Calculated properties

monoclinic HfO<sub>2</sub> (space group P2<sub>1</sub>/c, #14), La<sub>Hf</sub> defect, defects of charge -1, no scattering by free electrons or holes, mean over crystal directions | HSE06 (partly with r2SCAN force constants) + T-matrix and Boltzmann transport (remark: the same calculation in r2SCAN missed its lab check on dopants that give free carriers; the defect's scattering is probably a little low; the host's anharmonic force constants fit less well than usual) | threshold defect concentration (10% decrease in lattice thermal conductivity κ<sub>lat</sub>, 300 K) 5.2e+19 cm^-3 | threshold defect concentration (50% decrease in lattice thermal conductivity κ<sub>lat</sub>, 300 K) 8.1e+20 cm^-3
zinc-blende GeSi, In<sub>Ge</sub> defect, modeled as ordered, charge state q = -1, no phonon scattering by electrons or holes | PBEsol (partly with r2SCAN force constants) + T-matrix and Boltzmann transport (remark: the same calculation in r2SCAN missed its lab check on dopants that give free carriers; the real, disordered material conducts heat much less well) | threshold defect concentration (10% decrease in lattice thermal conductivity κ<sub>lat</sub>, 300 K) 4.9e+18 cm^-3 | threshold defect concentration (50% decrease in lattice thermal conductivity κ<sub>lat</sub>, 300 K) 1.1e+20 cm^-3
zinc-blende AlSb, Ga<sub>Al</sub> defect, uncharged | HSE06 (partly with r2SCAN force constants) + T-matrix and Boltzmann transport (remark: the same calculation in r2SCAN missed its lab check) | threshold defect concentration (10% decrease in lattice thermal conductivity κ<sub>lat</sub>, 300 K) 2.4e+19 cm^-3 | threshold defect concentration (50% decrease in lattice thermal conductivity κ<sub>lat</sub>, 300 K) 3.5e+20 cm^-3
cubic BP, As<sub>B</sub> defect, defect charge +1, spin moment 1 μ<sub>B</sub>, phonon-electron scattering not included | HSE06 (partly with r2SCAN force constants) + T-matrix and Boltzmann transport (remark: the same calculation in r2SCAN missed its lab check on dopants that give free carriers; leaves out scattering by the defect's spin or reorientation; from a small supercell, whose images affect the defect strongly) | threshold defect concentration (10% decrease in lattice thermal conductivity κ<sub>lat</sub>, 300 K) 1.2e+18 cm^-3 | threshold defect concentration (50% decrease in lattice thermal conductivity κ<sub>lat</sub>, 300 K) 2.8e+19 cm^-3
rhombohedral Ga1 In1 O4 Zn1 (space group R3m, #160), Fe<sub>Ga</sub> defect, orientationally averaged, ordered configuration, +1 charge state with 4 unpaired electrons, without scattering by free carriers | HSE06 (partly with r2SCAN force constants) + T-matrix and Boltzmann transport (remark: the same calculation in r2SCAN missed its lab check on dopants that give free carriers; the defect's scattering is probably a little low; leaves out scattering by the defect's spin or reorientation; the change in the bonds probably reaches beyond the atoms calculated; the real, disordered material conducts heat much less well) | threshold defect concentration (10% decrease in lattice thermal conductivity κ<sub>lat</sub>, 300 K) 3e+20 cm^-3
α-Al2O3 (space group R-3c), C on O's site, charge -2, no free-carrier scattering, averaged over directions | r2SCAN + T-matrix and Boltzmann transport (remark: this method missed its lab check on dopants that give free carriers; the defect's scattering is probably a little low; the change in the bonds probably reaches beyond the atoms calculated) | threshold defect concentration (10% decrease in lattice thermal conductivity κ<sub>lat</sub>, 300 K) 6.5e+19 cm^-3
3C-SiC (space group F-43m), Ta on Si's site, charge +1, no free-carrier scattering | r2SCAN + T-matrix and Boltzmann transport (remark: this method missed its lab check on dopants that give free carriers; the defect's scattering is probably a little low) | threshold defect concentration (10% decrease in lattice thermal conductivity κ<sub>lat</sub>, 300 K) 1.2e+18 cm^-3 | threshold defect concentration (50% decrease in lattice thermal conductivity κ<sub>lat</sub>, 300 K) 3.6e+19 cm^-3
cubic Mg1 O1 (space group Fm-3m, #225), Se<sub>O</sub> defect, uncharged | r2SCAN + T-matrix and Boltzmann transport (remark: this method missed its lab check) | threshold defect concentration (10% decrease in lattice thermal conductivity κ<sub>lat</sub>, 300 K) 1.8e+19 cm^-3 | threshold defect concentration (50% decrease in lattice thermal conductivity κ<sub>lat</sub>, 300 K) 3.1e+20 cm^-3
beta-Si<sub>3</sub>N<sub>4</sub> (space group P6<sub>3</sub>/m, #176), Mn<sub>Si</sub> defect, isotropic average, -2 charge state, 5 unpaired spins, electron-phonon scattering not included | HSE06 (partly with r2SCAN force constants) + T-matrix and Boltzmann transport (remark: the same calculation in r2SCAN missed its lab check on dopants that give free carriers; the defect's scattering is probably a little low; leaves out scattering by the defect's spin or reorientation; may not be converged in the phonon mesh; this method makes the pure crystal's conductivity far too high; a defect's relative effect may be much too large) | threshold defect concentration (10% decrease in lattice thermal conductivity κ<sub>lat</sub>, 300 K) 2.8e+18 cm^-3 | threshold defect concentration (50% decrease in lattice thermal conductivity κ<sub>lat</sub>, 300 K) 4.2e+19 cm^-3
monoclinic Ga<sub>2</sub>O<sub>3</sub>, Al<sub>Ga</sub> defect, tetrahedral Ga site, neutral charge state, directionally averaged | r2SCAN + T-matrix and Boltzmann transport (remark: this method missed its lab check) | threshold defect concentration (10% decrease in lattice thermal conductivity κ<sub>lat</sub>, 300 K) 2.6e+20 cm^-3
diamond-cubic Ge (space group Fd-3m), interstitial Si, charge +2, no free-carrier scattering | PBEsol (partly with r2SCAN force constants) + T-matrix and Boltzmann transport (remark: the same calculation in r2SCAN missed its lab check on dopants that give free carriers; from a small supercell, whose images affect the defect strongly; the host's gap nearly or wholly closes in this functional) | threshold defect concentration (10% decrease in lattice thermal conductivity κ<sub>lat</sub>, 300 K) 2.1e+19 cm^-3 | threshold defect concentration (50% decrease in lattice thermal conductivity κ<sub>lat</sub>, 300 K) 5.3e+20 cm^-3
cubic diamond (C), Mn on C's site, charge +1, 2 unpaired electrons, no free-carrier scattering | PBEsol (partly with r2SCAN force constants) + T-matrix and Boltzmann transport (remark: the same calculation in r2SCAN missed its lab check on dopants that give free carriers; leaves out scattering by the defect's spin or reorientation; from a small supercell, whose images affect the defect strongly) | threshold defect concentration (10% decrease in lattice thermal conductivity κ<sub>lat</sub>, 300 K) 1.6e+18 cm^-3 | threshold defect concentration (50% decrease in lattice thermal conductivity κ<sub>lat</sub>, 300 K) 2.3e+19 cm^-3
Si-I, Fe<sub>Si</sub> defect, defect charge -1, spin moment 1 μ<sub>B</sub>, phonon-electron scattering not included | r2SCAN + T-matrix and Boltzmann transport (remark: this method missed its lab check on dopants that give free carriers; leaves out scattering by the defect's spin or reorientation; rough, as its electronic state depends on the k-points) | threshold defect concentration (10% decrease in lattice thermal conductivity κ<sub>lat</sub>, 300 K) 5e+17 cm^-3 | threshold defect concentration (50% decrease in lattice thermal conductivity κ<sub>lat</sub>, 300 K) 2.1e+19 cm^-3
zinc-blende BN, Cl<sub>N</sub> defect, defect charge +1, spin moment 1 μ<sub>B</sub>, phonon-electron scattering not included | r2SCAN + T-matrix and Boltzmann transport (remark: this method missed its lab check on dopants that give free carriers; the defect's scattering is probably a little low; leaves out scattering by the defect's spin or reorientation) | threshold defect concentration (10% decrease in lattice thermal conductivity κ<sub>lat</sub>, 300 K) 5.2e+18 cm^-3 | threshold defect concentration (50% decrease in lattice thermal conductivity κ<sub>lat</sub>, 300 K) 9.4e+19 cm^-3
wurtzite ZnO (space group P6<sub>3</sub>mc, #186), Li<sub>Zn</sub> defect, defects of charge -1, no scattering by free electrons or holes, mean over crystal directions | r2SCAN + T-matrix and Boltzmann transport (remark: this method missed its lab check on dopants that give free carriers; the defect's scattering is probably a little low) | threshold defect concentration (10% decrease in lattice thermal conductivity κ<sub>lat</sub>, 300 K) 4.6e+19 cm^-3 | threshold defect concentration (50% decrease in lattice thermal conductivity κ<sub>lat</sub>, 300 K) 6e+20 cm^-3
zinc-blende GaAs (space group F-43m), Li on Ga's site, charge -2, no free-carrier scattering | r2SCAN + T-matrix and Boltzmann transport (remark: this method missed its lab check on dopants that give free carriers; the defect's scattering is probably a little low; the change in the bonds probably reaches beyond the atoms calculated) | threshold defect concentration (10% decrease in lattice thermal conductivity κ<sub>lat</sub>, 300 K) 1.1e+19 cm^-3 | threshold defect concentration (50% decrease in lattice thermal conductivity κ<sub>lat</sub>, 300 K) 1.4e+20 cm^-3
cubic BAs, Sn<sub>B</sub> defect, q = +1, no scattering by free electrons or holes | PBEsol (partly with r2SCAN force constants) + T-matrix and Boltzmann transport (remark: the same calculation in r2SCAN missed its lab check on dopants that give free carriers; from a small supercell, whose images affect the defect strongly) | threshold defect concentration (10% decrease in lattice thermal conductivity κ<sub>lat</sub>, 300 K) 6.2e+17 cm^-3 | threshold defect concentration (50% decrease in lattice thermal conductivity κ<sub>lat</sub>, 300 K) 6.8e+18 cm^-3
zinc-blende GaP (space group F-43m, #216), Cu<sub>i</sub> defect, q = +1, no scattering by free electrons or holes | PBEsol (partly with r2SCAN force constants) + T-matrix and Boltzmann transport (remark: the same calculation in r2SCAN missed its lab check on dopants that give free carriers; the defect's scattering is probably a little low; may not be converged in the phonon mesh) | threshold defect concentration (10% decrease in lattice thermal conductivity κ<sub>lat</sub>, 300 K) 1.1e+18 cm^-3 | threshold defect concentration (50% decrease in lattice thermal conductivity κ<sub>lat</sub>, 300 K) 3.2e+19 cm^-3
rutile GeO<sub>2</sub>, O vacancy, defects of charge +2, no scattering by free electrons or holes, mean over crystal directions | r2SCAN + T-matrix and Boltzmann transport (remark: this method missed its lab check on dopants that give free carriers; the defect's scattering is probably a little low; a lower structure may have been missed; this charge state may not be the stable one) | threshold defect concentration (10% decrease in lattice thermal conductivity κ<sub>lat</sub>, 300 K) 3.7e+19 cm^-3 | threshold defect concentration (50% decrease in lattice thermal conductivity κ<sub>lat</sub>, 300 K) 5.4e+20 cm^-3
rutile SnO<sub>2</sub> (space group P4<sub>2</sub>/mnm, #136), Li<sub>Sn</sub> defect, defects of charge -3, no scattering by free electrons or holes, mean over crystal directions | r2SCAN + T-matrix and Boltzmann transport (remark: this method missed its lab check on dopants that give free carriers; the defect's scattering is probably a little low) | threshold defect concentration (10% decrease in lattice thermal conductivity κ<sub>lat</sub>, 300 K) 1.6e+19 cm^-3 | threshold defect concentration (50% decrease in lattice thermal conductivity κ<sub>lat</sub>, 300 K) 2.2e+20 cm^-3
wurtzite AlN, P<sub>Al</sub> defect, off-site P, q = -2, direction-averaged, carrier scattering not included | r2SCAN + T-matrix and Boltzmann transport (remark: this method missed its lab check on dopants that give free carriers; the defect's scattering is probably a little low) | threshold defect concentration (10% decrease in lattice thermal conductivity κ<sub>lat</sub>, 300 K) 2e+18 cm^-3 | threshold defect concentration (50% decrease in lattice thermal conductivity κ<sub>lat</sub>, 300 K) 2.9e+19 cm^-3
hexagonal GaN, Fe<sub>Ga</sub> defect, neutral defect with 5 unpaired electrons, directionally averaged | r2SCAN + T-matrix and Boltzmann transport (remark: this method missed its lab check; leaves out scattering by the defect's spin or reorientation) | threshold defect concentration (10% decrease in lattice thermal conductivity κ<sub>lat</sub>, 300 K) 1e+20 cm^-3
zinc-blende InAs, As vacancy, q = +3, no scattering by free electrons or holes | PBEsol (partly with r2SCAN force constants) + T-matrix and Boltzmann transport (remark: the same calculation in r2SCAN missed its lab check on dopants that give free carriers; the defect's scattering is probably a little low; the host's gap nearly or wholly closes in this functional; a lower structure may have been missed; this charge state may not be the stable one) | threshold defect concentration (10% decrease in lattice thermal conductivity κ<sub>lat</sub>, 300 K) 2.1e+18 cm^-3 | threshold defect concentration (50% decrease in lattice thermal conductivity κ<sub>lat</sub>, 300 K) 3.6e+19 cm^-3
zinc-blende AlAs (space group F-43m, #216), As vacancy, q = +1, no scattering by free electrons or holes | HSE06 (partly with r2SCAN force constants) + T-matrix and Boltzmann transport (remark: the same calculation in r2SCAN missed its lab check on dopants that give free carriers; the defect's scattering is probably a little low; a lower structure may have been missed; this charge state may not be the stable one; rough, as an atom is too loosely held to be harmonic) | threshold defect concentration (10% decrease in lattice thermal conductivity κ<sub>lat</sub>, 300 K) 1e+18 cm^-3 | threshold defect concentration (50% decrease in lattice thermal conductivity κ<sub>lat</sub>, 300 K) 1.7e+19 cm^-3